Simulation summary

crystal & symmetry & method & result \\
\hline
ordered In$_{0.4}$Ga$_{0.4}$Al$_{0.2}$Sb & Cm & DFT (PBE) & mean distance from Sb to its 4 nearest neighbours 2.766 Å \\
MnCoBiSb$_3$ & Pm & DFT (PBE) & mean distance from Sb to its 4 nearest neighbours 2.706 Å; mean distance from Bi to its 4 nearest neighbours 2.774 Å \\
InGaAlSb$_2$As & C2 & DFT (PBEsol) & mean distance from Sb to its 4 nearest neighbours 2.694 Å; mean distance from As to its 4 nearest neighbours 2.563 Å \\